DFT results

r²SCAN predicts that Mn2CoIr [I-4m2] has a states at the Fermi level of 0.65 per eV per atom.
r²SCAN predicts that WCuO3F2 [P2_1/m] has an electrons per atom (filled shells, F 2p) of 5.6 and a band centre from the valence band top (filled shells, F 2p) of -3.63 eV.